Calculated properties

Cu3In5Sn3Sb in Amm2 by DFT (PBEsol) => lattice constant a 4.491 Å, lattice constant b 9.299 Å, lattice constant c 13.38 Å, density 7.387 g/cm³, mean distance to the nearest neighbour 2.730 Å, shortest distance from In to its first shell of neighbours 2.666 Å